DFT results

- MnNi₅Se₈ (No. 119), Cr at the Ni position (Cr_{Ni}) (6-fold site), 1/10 substitution: BEEF-vdW density of states within about 0.4 eV of the Fermi level 0.599 states/eV per atom, spin polarisation near the Fermi level -15.56 %, net spin moment of the cell 6.16 μB, largest spin moment on one atom 3.126 μB
- CuMo₇N₈ (No. 156), dopants close together: DFT-HSE06 density of states within about 0.4 eV of the Fermi level 0.258 states/eV per atom
- Au₂Cu₂Sn₃Bi (No. 156), neutral Sn antisite on the Au site (Sn_{Au}) (next to 3 Bi, 2 Cu and 3 Sn), simulation box of 32 atoms: r2SCAN+rVV10 density of states within about 0.4 eV of the Fermi level 0.390 states/eV per atom
- NiSb₂ (No. 205): DFT-HSE06 density of states within about 0.4 eV of the Fermi level 0.254 states/eV per atom
- TiW₄CN₄ (No. 38), neutral missing N atom (v_{N}) (site 4 of 4), simulation box of 50 atoms: BEEF-vdW density of states within about 0.4 eV of the Fermi level 0.398 states/eV per atom
- Mg₇In₂ (No. 162), neutral O at an interstitial site (Oᵢ), simulation box of 27 atoms: MS2 density of states within about 0.4 eV of the Fermi level 0.383 states/eV per atom
- Mn₃Pd₁₂Sb (No. 123), neutral missing Mn atom (v_{Mn}) (site 1 of 2), simulation box of 32 atoms: DFT-PBEsol density of states within about 0.4 eV of the Fermi level 0.881 states/eV per atom, spin polarisation near the Fermi level 10.33 %, net spin moment of the cell 22.11 μB, largest spin moment on one atom 3.951 μB
- TaNb3V2C3 (P3m1): GAM density of states within about 0.4 eV of the Fermi level 0.528 states/eV per atom
- VWCr₂ (No. 123), Mo at the W position (Mo_{W}), 1/8 substitution: TASK density of states within about 0.4 eV of the Fermi level 0.564 states/eV per atom
- D022 VAl₃, Ta at the Al position (Ta_{Al}) (site 2 of 2), 1/27 substitution: DFT-PBEsol density of states within about 0.4 eV of the Fermi level 0.435 states/eV per atom
- Pt₅In₂ (No. 66): DFT-PBEsol density of states within about 0.4 eV of the Fermi level 0.518 states/eV per atom, shear modulus (Hill average) 56.79 GPa, Young's modulus (Hill average) 155.3 GPa, Poisson's ratio (Hill average) 0.367, longitudinal speed of sound in a polycrystal 3.990 km/s, transverse speed of sound in a polycrystal 1.827 km/s
- SrAu3Sn2 (P-1), neutral Sn vacancy (8-fold site), 24-atom cell: DFT-PBEsol density of states within about 0.4 eV of the Fermi level 0.360 states/eV per atom